Calculated properties

With r2SCAN+rVV10, we obtain for bis(tert-butylimido)bis(dimethylamido)molybdenum adsorbed on a full inhibitor layer of bis(dimethylamino)dimethylsilane (bound by SiMe2(NMe2)2 → SiC4H12N* + C2H6N*; 1.1 per nm²) on bare TiN(100) (1.78 nm² cell) a shortest distance from the molecule's H to the surface's Ti of 2.82 Å, a height of the precursor's Mo above the undisturbed layer's top heavy atom of 3.2 Å and a net Bader charge of the adsorbed molecule of -0.02 e.